compound, space group, case, method, largest paramagnetic-state d-shell local moment at long times [μB], largest instantaneous d-electron local moment [μB]
Ba2O6TiZr, #99, "point defect Sb_Ti, 1 in 4", PBEsol+DMFT, 0.951, 1.377
Co5Nb, #216, "point defect Ta_Nb, 1 in 4", PBEsol+DMFT, 1.369, 1.780